Simulation summary

Formula  Space group  System  Method  Result
Bi4Ru2O11  P-1  (001) surface, ending in half a plane of O over O  r²SCAN  shift of the outer O atoms toward the vacuum, relative to the slab midplane -0.05 Å
VO(AsO4)  Pnma  (100) surface, ending in O over O2As  r²SCAN  shift of the outer O atoms toward the vacuum, relative to the slab midplane 0.32 Å
(001)-oriented Cr<sub>5</sub>B<sub>3</sub> surface  I4/mcm  terminated by a half layer of B, with 2 Cr beneath  r²SCAN  shift of the outer B atoms toward the vacuum, relative to the slab midplane -0.34 Å
(10-10)-oriented LiMgN<sub>2</sub>H<sub>18</sub>B<sub>3</sub> surface  P6<sub>3</sub>/m  terminated by 2 H, with H beneath  r²SCAN  shift of the outer H atoms toward the vacuum, relative to the slab midplane 0.16 Å
(100)-oriented Al<sub>4</sub>MgO<sub>7</sub> surface  C2/c  O-terminated, with Al beneath  r²SCAN  shift of the outer O atoms toward the vacuum, relative to the slab midplane -0.20 Å
SrMg5Ga2  Immm  (011) surface, ending in half a plane of Sr over Mg  r²SCAN  shift of the outer Sr atoms toward the vacuum, relative to the slab midplane -0.41 Å
(010)-oriented Rb<sub>2</sub>S<sub>3</sub> surface  Cmc2<sub>1</sub>  Rb-terminated, with Rb and 2 S beneath  r2SCAN+rVV10  shift of the outer Rb atoms toward the vacuum, relative to the slab midplane -0.18 Å
(110)-oriented NiEuGe<sub>2</sub> surface  Cmcm  Eu-terminated, with Ge beneath  r²SCAN  shift of the outer Eu atoms toward the vacuum, relative to the slab midplane -0.13 Å
(110)-oriented L12 PdNi<sub>3</sub> surface  -  terminated by a half layer of Ni, with NiPd beneath  r²SCAN  shift of the outer Ni atoms toward the vacuum, relative to the slab midplane -0.21 Å
(001)-oriented V<sub>2</sub>Ta<sub>2</sub>C<sub>3</sub> surface  C2/m  V-terminated, with C beneath  r²SCAN  shift of the outer V atoms toward the vacuum, relative to the slab midplane -0.13 Å
(010)-oriented TiCuAgTe<sub>3</sub> surface  C2/m  TiCuAgTe3-terminated, with TiCuAgTe3 beneath  r2SCAN+rVV10  shift of the outer Ag atoms toward the vacuum, relative to the slab midplane -0.28 Å; shift of the outer Cu atoms toward the vacuum, relative to the slab midplane -0.39 Å; shift of the outer Ti atoms toward the vacuum, relative to the slab midplane -0.60 Å
CaGe4O9  C2  (100) surface, ending in O over Ge (out of GeO), O (out of GeO) and O  r²SCAN  shift of the outer O atoms toward the vacuum, relative to the slab midplane -0.73 Å
(100)-oriented Ta<sub>2</sub>B surface  I4/mcm  Ta-terminated, with B beneath  r²SCAN  shift of the outer Ta atoms toward the vacuum, relative to the slab midplane -0.16 Å
(010)-oriented Nb<sub>2</sub>Mg<sub>3</sub>O<sub>8</sub> surface  Cmce  O-terminated, with MgNb beneath  r²SCAN  shift of the outer O atoms toward the vacuum, relative to the slab midplane -0.08 Å
(010)-oriented NbLi<sub>5</sub>O<sub>5</sub> surface  C2/m  NbLi5O5-terminated, with NbLi5O5 beneath  r²SCAN  shift of the outer Nb atoms toward the vacuum, relative to the slab midplane -0.15 Å
(010)-oriented Cu<sub>2</sub>SiSe<sub>3</sub> surface  Cc  CuSiSe<sub>2</sub>-terminated, with CuSe beneath  r²SCAN  shift of the outer Cu atoms toward the vacuum, relative to the slab midplane -0.56 Å; shift of the outer Si atoms toward the vacuum, relative to the slab midplane -0.66 Å
(101)-oriented TiGd<sub>2</sub>O<sub>5</sub> surface  Pnma  O-terminated, with Ti beneath  r²SCAN  shift of the outer O atoms toward the vacuum, relative to the slab midplane -0.42 Å
(10-1)-oriented MoAs<sub>2</sub> surface  C2/m  As-terminated, with As and Mo beneath  r²SCAN  shift of the outer As atoms toward the vacuum, relative to the slab midplane -0.13 Å
(01-12)-oriented Co<sub>3</sub>Ge<sub>2</sub> surface  R-3m  Co-terminated, with Ge beneath  r²SCAN  shift of the outer Co atoms toward the vacuum, relative to the slab midplane -0.07 Å
Mg2FeIr5B2  P4/mbm  (110) surface, ending in half a plane of Fe over MgIr2  r²SCAN  shift of the outer Fe atoms toward the vacuum, relative to the slab midplane -0.10 Å
(10-14)-oriented BiI3-type FeCl<sub>3</sub> surface  -  FeCl<sub>2</sub>-terminated, with Cl beneath  r2SCAN+U+rVV10  shift of the outer Fe atoms toward the vacuum, relative to the slab midplane -0.29 Å
(001)-oriented SnZrF<sub>6</sub> surface  P2/c  F-terminated, with F and F beneath  r2SCAN+rVV10  shift of the outer F atoms toward the vacuum, relative to the slab midplane 0.36 Å
(001)-oriented Fe<sub>2</sub>USi<sub>2</sub> surface  I4/mmm  terminated by a half layer of U, with Si beneath  r²SCAN  shift of the outer U atoms toward the vacuum, relative to the slab midplane -0.62 Å
(11-2)-oriented MnPS<sub>3</sub> surface  C2/m  terminated by S (out of PS), with S, Mn, P (out of PS) and S beneath  r2SCAN+rVV10  shift of the outer S atoms toward the vacuum, relative to the slab midplane -0.02 Å
(01-1)-oriented Tb<sub>2</sub>Si<sub>2</sub>O<sub>7</sub> surface  P-1  O-terminated, with TbO<sub>2</sub> beneath  r²SCAN  shift of the outer O atoms toward the vacuum, relative to the slab midplane 0.01 Å
(100)-oriented Mn<sub>3</sub>SrTl<sub>4</sub>F<sub>12</sub> surface  Im-3m  terminated by a half layer of Tl<sub>4</sub>F<sub>2</sub>, with F beneath  r2SCAN+U  shift of the outer Tl atoms toward the vacuum, relative to the slab midplane -0.11 Å; shift of the outer F atoms toward the vacuum, relative to the slab midplane -0.24 Å
Ca2InGaN2  P4mm  (100) surface, ending in half a plane of CaInN over CaGaN  r²SCAN  shift of the outer Ca atoms toward the vacuum, relative to the slab midplane -0.18 Å; shift of the outer In atoms toward the vacuum, relative to the slab midplane 0.07 Å; shift of the outer N atoms toward the vacuum, relative to the slab midplane -0.32 Å
Zr6SnBi2  P-62m  (10-10) surface, ending in Zr over Bi  r²SCAN  shift of the outer Zr atoms toward the vacuum, relative to the slab midplane -0.33 Å
TiVO4  C2/m  (010) surface, ending in TiVO4 over TiVO4  r2SCAN+U  shift of the outer Ti atoms toward the vacuum, relative to the slab midplane -0.10 Å; shift of the outer V atoms toward the vacuum, relative to the slab midplane -0.09 Å
(110)-oriented Tl<sub>5</sub>Tb<sub>3</sub> surface  Cmcm  Tl-terminated, with Tb beneath  r²SCAN  shift of the outer Tl atoms toward the vacuum, relative to the slab midplane -0.12 Å
Ca5P3F  P63/mcm  (10-10) surface, ending in P over Ca  r²SCAN  shift of the outer P atoms toward the vacuum, relative to the slab midplane -0.05 Å
(1-12)-oriented BiLaSrBaO<sub>6</sub> surface  P-1  O-terminated, with 2 O and O beneath  r²SCAN  shift of the outer O atoms toward the vacuum, relative to the slab midplane -0.58 Å